Computed values

Q: What does binary-encounter-Bethe (BEB) theory on G0W0 levels//ωB97X-D3(BJ) give for gaseous InH3(NMe3) (name: trihydrido(trimethylamine)indium) (remark: not checked against measurements)?
A: The 10 eV total electron ionisation (EI) cross-section is 0.117 Å², the 12 eV total electron ionisation (EI) cross-section is 1.07 Å², the 15 eV total electron ionisation (EI) cross-section is 2.70 Å², the 20 eV total electron ionisation (EI) cross-section is 6.33 Å², the 30 eV total electron ionisation (EI) cross-section is 11.7 Å² and the 50 eV total electron ionisation (EI) cross-section is 16.1 Å².